Computed values

With HISS, we obtain for an O self-interstitial in o-HfO2 in Pca2_1, #29 (net spin moment: 1 μB for charge +1, 0 μB for charge 0) (remark: one charge is never the lowest (negative U); such values missed their lab check) a relaxation energy (charge +1, from the geometry of charge 0) of 1.37 eV, a Huang Rhys factor (charge +1, from the geometry of charge 0) of 39, an effective phonon energy (charge +1, along the +1/0 configuration coordinate) of 31 meV, a relaxation energy (charge 0, from the geometry of charge +1) of 1.51 eV, a Huang Rhys factor (charge 0, from the geometry of charge +1) of 42 and an effective phonon energy (charge 0, along the +1/0 configuration coordinate) of 32 meV. With RPBE ΔSCF on r²SCAN+rVV10 geometries, we obtain for a surface Ti atom (bonded to H and 5 N; level with the adsorbate-free surface's top heavy atom) beside the adsorbed product of the step NH3 → NH2* + H* (NH3 dissociates at a bond to H) on clean TiN(100) surface (surface coverage 0.86 nm⁻²) (remark: its lab check passed, but had no case like this; the program warned about the relaxation's electronic state; its calibration, in a metal, may not carry over; the product may have lower forms) a core-level Ti 2p3/2 binding energy (from the Fermi level, calibrated to one measured line) of 454.91 eV. With RPBE ΔSCF on r²SCAN+rVV10 geometries, we obtain for an S atom (bonded to 4 F, and to 2 Ru of the surface) of intact adsorbed SF4 on O-precovered Ru(0001) (0.25 ML, hcp sites, 2×2) (surface coverage 0.99 nm⁻²) (remark: not checked against measurements; at best metastable, as a reacted form is lower; a bond of the surface opens) a core-level S 2p3/2 binding-energy shift (relative to S bonded to 4 F in gaseous SF4, after adding the adsorbate-free surface's work function) of -5.41 eV. With optB86b-vdW on r²SCAN geometries, we obtain for Sc diffusing by the vacancy mechanism in MoSi2 in I4/mmm, #139 (on the Mo sublattice, in a pair with one Mo vacancy) (remark: the same calculation in r2SCAN missed its lab check; may not be converged with the cell's size; an upper bound) an activation energy of diffusion at a fixed vacancy concentration of 5.68 eV. Calculations on gaseous AlH2(nPr) (name: dihydrido(propyl)aluminium) with binary-encounter-Bethe (BEB) theory on Hartree-Fock orbitals with an ωB97M-V threshold (remark: this method missed its lab check) yield a peak total electron-impact ionization cross section of 12.2 Å². With r²SCAN+rVV10, we obtain for a single helium atom on a pristine suspended single-layer 1H-MoSe2 membrane a zero-point correction to the energy relative to the free gas (at the transition state for passing through) of 0.086 eV. Calculations on a Ru atom occupying a Zr lattice site in baddeleyite (ZrO2) (charge +2, spin 1, about C1 symmetry, nucleus: Ru with 7 O at 1.84 to 2.15 Å, part of the defect and with the most spin) with PBEsol on HSE06 geometries (remark: the ground state is unsure) yield a net spin on the atom (in its Voronoi cell) of 1.172 electrons. With HSE06 on r²SCAN geometries, we obtain for an O atom (bonded to 2 Ga and 1 Zn; 3.56 Å from the defect) at interstitial H (charge +1; as a hydroxyl; nearest metals Ga at 2.4 Å, Zn at 2.6 Å, In at 3.0 Å, Ga at 3.1 Å and Zn at 3.3 Å) in amorphous In-Ga-Zn oxide (In:Ga:Zn = 1:3:2) (remark: such values missed their lab check; a learned potential made the glass) a quadrupole coupling C_Q of ¹⁷O of 5.86 MHz. With HSE06, we obtain for a Pt atom occupying a Mo lattice site in 3R-MoS2 a highest stable charge of 0.00 e. With HSE06 band edges on the r²SCAN+rVV10 line-up, we obtain for a shorted capacitor of polar (Pca21) Hf0.5Zr0.5O2 (001) between W(110) electrodes (8 cation planes thick, ordered alloy, bcc W strained to fit the film, abrupt single-domain model, polarization counted from cubic fluorite, with Zr in place of all the outermost cations at its top interface, polarized away from the top interface) (remark: this method missed its lab check) an electron barrier (interface that the polarization points away from) of 2.02 eV, an electron barrier (interface that the polarization points toward) of 2.47 eV, a hole barrier (interface that the polarization points away from) of 3.76 eV and a hole barrier (interface that the polarization points toward) of 3.31 eV. With PBEsol, we obtain for the band of the rock of NH2 bonded to Hf and Si (mixed with the twist of NH2 bonded to Hf and Si; one mode per cell) at the reacting site after the step N-H* + HfI4 → N-HfI3* + HI on β-Si3N4(0001) covered with NH2 (6.0 nm⁻²) and NH (6.0 nm⁻²) (supercell cross-section 1.5 nm²) (remark: not checked against measurements; the product may have lower forms; less sure, as it couples to atoms that were held) an infrared intensity (per cell, field normal to the surface) of 10 km/mol. Calculations on an isolated Rh adatom at the B-type step (triangular microfacet) on Ir(111) with transition-state theory on r²SCAN+rVV10 (remark: this method missed its lab check on barriers; the program warned about an electronic state; the prefactor is assumed, and may be tenfold off) yield a rate per path of descending the step by exchange (25 °C) of 0.074 s⁻¹, a rate per path of descending the step by exchange (100 °C) of 37 s⁻¹, a rate per path of descending the step by exchange (250 °C) of 45000 s⁻¹ and a rate per path of descending the step by exchange (400 °C) of 2.3e+06 s⁻¹. With PBE0-D3(BJ)/SMD//B3LYP-D4, we obtain for the reaction of the OH⁻ anion with Sn(OH)2F–OSn(OH)3 (model compound for SnO2) that cleaves the Sn–O linkage in water (3 extra explicit H2O, [etchant] = 1 M, hydrolysis pathway) (remark: this method missed its lab check; includes the metal's uptake of water; the metal may hold too few waters; forms with a further bridge, which can be much lower, were left out) a Gibbs energy of the reactant complex relative to the separated reactants (25 °C) of -152.3 kJ/mol and a Gibbs energy of the transition state relative to the separated reactants (Sn-O breaks, 25 °C) of -109.4 kJ/mol. With DD-PBE0 on HSE06 geometries, we obtain for a Sn-vacancy complex in C in Fd-3m, #227 (charge 0, spin 1, about D3d symmetry, nucleus: C with 4 C at 1.54 to 1.55 Å, 2.41 Å from the atom with the most spin, mean of 6 alike) an isotropic ¹³C hyperfine coupling a of 6.21 MHz, an axial ¹³C hyperfine coupling b (A∥ = a + 2b) of 1.24 MHz and a net spin on the atom (in its Voronoi cell) of 0.017 electrons. Calculations on an O atom (in C4MoO4; bonded to C) of reacted Mo(CO)6 (split into C4MoO4 (on Ti), C (on Ti), O (on Ti) and CO (on Ti)) on bare Ti(0001) (coverage 0.84 per nm²) with r²SCAN on r²SCAN+rVV10 geometries (remark: other products may be lower) yield a Bader charge of O (ground state) of -1.15 e. Calculations on a free-standing (111) film of 5 cation layers cut from cubic (fluorite, Fm-3m) CeO2 (with 3 × (O replaced by 2 F) on each face per 51 Å² cell) with r²SCAN+rVV10 (remark: not checked against measurements) yield a change from the bulk in the spacing between cation layers 1 and 2 (counted from the surface, mean of both faces) of 0.5 % and a change from the bulk in the spacing between cation layers 2 and 3 (counted from the surface, mean of both faces) of 0.1 %.